{"compound": "ZnBaOPo", "space_group": "P63mc", "method": "PET-MAD-S 1.6 (machine-learned potential)", "C44 [GPa]": 22.90, "νH": 0.279, "vL (polycrystal) [km/s]": 3.461, "transverse sound velocity vt of the polycrystalline aggregate [km/s]": 1.915, "Debye temperature from elastic constants [K]": 212.8}